Calculated properties

LiScTe2 [R-3m]; r2SCAN; net magnetic moment 0.00 μB/atom
tetragonal K2O (potassium oxide) [#129]; r2SCAN; net magnetic moment 0.00 μB/atom
Hf3Co4Al [P4/mmm]; r2SCAN; net magnetic moment 0.38 μB/atom
monoclinic YCu2O4 (yttrium copper oxide) [#15]; HSE06; net magnetic moment 0.00 μB/atom
orthorhombic Zr3RuO (zirconium ruthenium oxide) [#63]; r2SCAN; net magnetic moment 0.00 μB/atom
Sr4Ti3VN8 [P4mm]; revTPSS; net magnetic moment 0.00 μB/atom
Pd2HfTaSe6 [P2/m]; r²SCAN+rVV10; net magnetic moment 0.00 μB/atom
MoTcO5 [C2/c]; r2SCAN; net magnetic moment 0.00 μB/atom
monoclinic Ga4Al2Te3S3 [#8]; r²SCAN+rVV10; net magnetic moment 0.00 μB/atom
trigonal LaF3 (lanthanum fluoride) [#164]; r2SCAN; net magnetic moment 0.00 μB/atom
orthorhombic Sr6Ni3O10 (strontium nickel oxide) [#71]; r2SCAN (remark: the magnetic order is undecided); net magnetic moment 0.11 μB/atom
Cu2HgBeO5 [P-4m2]; r²SCAN+rVV10; net magnetic moment 0.00 μB/atom
orthorhombic BaRhO3 (barium rhodium oxide) [#62]; r2SCAN (remark: the magnetic order is undecided); net magnetic moment 0.00 μB/atom
rhombohedral YCu3GaTc3O12 [#148]; r²SCAN+U; net magnetic moment 0.30 μB/atom
YCoHfN3 [C2/m]; r2SCAN; net magnetic moment 0.50 μB/atom
trigonal Co2In2Si3 (cobalt indium silicide) [#164]; r2SCAN (remark: the magnetic order is undecided); net magnetic moment 0.06 μB/atom
CaCoCrVSe6 [Cm]; r2SCAN (remark: the magnetic order is undecided); net magnetic moment 0.44 μB/atom
orthorhombic Ti3NbGe2 (titanium niobium germanide) [#25]; r2SCAN; net magnetic moment 0.00 μB/atom
Ni4PtCu [Amm2]; r2SCAN; net magnetic moment 0.51 μB/atom
tetragonal Al2HfN3 (aluminum hafnium nitride) [#131]; r2SCAN; net magnetic moment 0.00 μB/atom
hexagonal Ta2O2N [#174]; r2SCAN; net magnetic moment 0.00 μB/atom
triclinic HgSc5Cr5F30 (mercury scandium chromium fluoride) [#1]; r²SCAN+U (remark: the magnetic order is undecided); net magnetic moment 0.07 μB/atom
rhombohedral GaSi5 (gallium silicide) [#166]; r2SCAN; net magnetic moment 0.00 μB/atom
monoclinic SrPtAs2O5 [#14]; r2SCAN; net magnetic moment 0.00 μB/atom
rhombohedral Sr9Mo7O24 (strontium molybdenum oxide) [#148]; r2SCAN; net magnetic moment 0.10 μB/atom
monoclinic InV3O8 (indium vanadium oxide) [#15]; r²SCAN+U; net magnetic moment 0.17 μB/atom
orthorhombic VAu2N (vanadium gold nitride) [#44]; r2SCAN; net magnetic moment 0.00 μB/atom
rhombohedral BaGe2NbN5 [#160]; r2SCAN; net magnetic moment 0.00 μB/atom
trigonal Cu6AsP2 [#164]; r²SCAN+rVV10; net magnetic moment 0.00 μB/atom
monoclinic YMoSbO7 [#11]; r²SCAN+rVV10; net magnetic moment 0.00 μB/atom
triclinic LaSmSiO5 [#2]; r2SCAN (remark: 4f moments left out); net magnetic moment 0.00 μB/atom
monoclinic Ti3O5 (titanium oxide) [#15]; HSE06; net magnetic moment 0.00 μB/atom